Task: estimate the r2SCAN+rVV10 result for AgNaRb2Se2 in P-6m2, no. 187.
Answer: calculated density 4.27 g/cm³, decomposition energy ΔE_d (compound minus competing phases) 52 meV/atom and cohesive energy E_c 2.90 eV per atom

Task: estimate the r2SCAN+U result for WF3 in Pm-3m.
Answer: calculated density 5.67 g/cm³ and decomposition energy ΔE_d (compound minus competing phases) 32 meV/atom